{"formula": "In-Ga-O in the amorphous phase (In:Ga at. ratio 3:1)", "case": "In atom (bonded to 6 O at 2.10 to 2.28 Å), pristine, quenched model 5", "xc": "LAK on r2SCAN geometries", "remark": "such values missed their lab check, which had only other elements; a learned potential made the glass", "quadrupole coupling C_Q of ¹¹⁵In [MHz]": -192}
{"formula": "wurtzite GaN co-doped with Ca (16.7% of cation sites) and Zr (16.7% of cation sites)", "case": "(0001) film, -2% biaxial strain, Ga₃₂Ca₈Zr₈N₄₈ SQS cell, homogeneous polarization switching via the h-BN-like structure", "xc": "GGA-PBEsol", "remark": "the same calculation in r2SCAN+rVV10 missed its lab check; real films switch at far lower fields", "intrinsic coercive field from the path's steepest slope (forward) [MV/cm]": 29.4, "intrinsic coercive field from the path's steepest slope (backward) [MV/cm]": 33.8}
{"formula": "dissociation of COOH* into CO₂* and H* on the Si-terminated HfSi(210) surface (lattice parameters b < c < a)", "xc": "RPBE//rev-vdW-DF2", "remark": "not checked against measurements", "reaction energy (each species adsorbed separately) [eV]": -0.71}
{"formula": "bilayer of H-WSeTe (Te-W-Se from the bottom) on H-WSeTe (Se-W-Te from the bottom) sliding from AbA BaB to AbA CbC stacking", "case": "site letters run upward through the stack, cations lowercase and anions uppercase", "xc": "r2SCAN+rVV10", "remark": "not checked against measurements", "peak interlayer shear stress (out of AbA BaB stacking) [MPa]": 760}
{"formula": "4H-silicon carbide", "case": "F substitutional on C paired with a vanadium substitutional on Si, 4H polytype, charge +1, spin 3/2, on the hexagonal site of C and the quasi-cubic site of Si, about C1 symmetry, nucleus: C with 3 Si at 1.85 to 1.86 Å and 1 V at 2.03 Å, 2.03 Å from the atom with the most spin", "xc": "r2SCAN on HSE06 geometries", "remark": "this charge is never the stable one; a state with opposed spins is lower; the ground state is unsure; in a test radical the isotropic part was over 25% off the all-electron value", "isotropic ¹³C hyperfine coupling a [MHz]": -9.63, "axial ¹³C hyperfine coupling b (A∥ = a + 2b) [MHz]": 0.20}
{"formula": "Ti(CH₃)Cl₃ adsorbed on the H-precovered Si-terminated C54-TiSi₂(111) surface (17.6 H/nm²)", "case": "in-plane cell area 1.36 nm²", "xc": "rev-vdW-DF2", "remark": "this method missed its lab check on clean surfaces; the surface itself rearranges; the layer rearranges into a higher form than its reference, and a lower one may exist; it may split as it lands; an adsorbed state may be short-lived; the layer has a lower arrangement that the search missed; the search may have missed a lower arrangement of the layer; may include a further rebuilding of the surface", "change in adsorption energy from the clean surface (positive if weaker) [eV]": 0.37}
{"formula": "the gas-phase ligand exchange NiH(tmeda)Cl + AlH3 → NiH2(tmeda) + AlH2Cl", "case": "tmeda: tetramethylethylenediamine", "xc": "r2SCAN-D4//ωB97X-D3(BJ)", "remark": "not checked against measurements; a ground state's spin is unsure", "reaction enthalpy at 298 K [kJ/mol]": -42.6}
{"formula": "In-Zn-O in the amorphous phase (In:Zn at. ratio 1:2)", "case": "O atom (bonded to 1 In and 3 Zn; 2.82 Å from the defect) at an O vacancy holding one H (charge +1; as H on metal; the missing O was bonded to 2 In and 2 Zn; nearest metals Zn at 1.9 Å, In at 2.0 Å, Zn at 2.3 Å, In at 2.4 Å and Zn at 3.3 Å)", "xc": "r²SCAN", "remark": "not checked against measurements; a learned potential made the glass; without the cell's charged background, about 0.2 eV higher per unit of positive charge; with the core hole its sign may differ", "initial-state O 1s binding-energy shift (relative to its element's mean in the defect-free film) [eV]": -0.23, "initial-state O 1s binding-energy shift (relative to the same atom without the defect) [eV]": 0.08}
{"formula": "α-Al2O3", "sg": "R-3c", "case": "Cr on Al's site, charge +2, spin 1/2, about C1 symmetry, nucleus: O with 3 Al at 1.88 to 2.02 Å and 1 Cr at 1.96 Å, 1.96 Å from the atom with the most spin", "xc": "PBEsol on HSE06 geometries", "isotropic ¹⁷O hyperfine coupling a [MHz]": -1.18, "axial ¹⁷O hyperfine coupling b (A∥ = a + 2b) [MHz]": -4.47, "quadrupole coupling eQVzz/h of ¹⁷O [MHz]": 3.16, "net spin on the atom (in its Voronoi cell) [electrons]": 0.015}
{"formula": "amorphous Ga-Zn oxide (Ga:Zn = 5:1)", "case": "nearest metal to an H on metal at an O vacancy holding one H (charge +1)", "xc": "LAK on r2SCAN geometries", "remark": "such values missed their lab check; a learned potential made the glass; some sites include a lasting rearrangement of the glass", "size of the quadrupole coupling C_Q of ⁷¹Ga (mean over 24 sites where that is Ga) [MHz]": 21.0, "size of the quadrupole coupling C_Q of ⁷¹Ga (lowest of 24 sites where that is Ga) [MHz]": 8.4, "size of the quadrupole coupling C_Q of ⁷¹Ga (highest of 24 sites where that is Ga) [MHz]": 31.4, "scatter (1σ) of the size of the quadrupole coupling C_Q of ⁷¹Ga (over 24 sites where that is Ga) [MHz]": 6.0}
{"formula": "alpha-gallium nitride", "case": "B–Be defect pair (B_Ga–Beᵢ), charge +2, Cs symmetry, local vibrational mode: the 11th highest of 13, in a phonon gap", "xc": "r²SCAN", "remark": "its lab check passed, but had no case like this", "harmonic wavenumber [cm-1]": 391, "harmonic wavenumber (¹⁰B in place of ¹¹B at the defect's B) [cm-1]": 397}
{"formula": "WSi2", "sg": "I4/mmm", "case": "dissolved Rh, rich limits set by the pure elements or spontaneous vacancies, ignoring other compounds", "xc": "r²SCAN", "remark": "not checked against measurements; may not be converged with the cell's size; this route is in doubt", "equilibrium activation energy of diffusion as an interstitial, from its most stable site (W-rich) [eV]": 6.52, "equilibrium activation energy of diffusion as an interstitial, from its most stable site (Si-rich) [eV]": 7.46}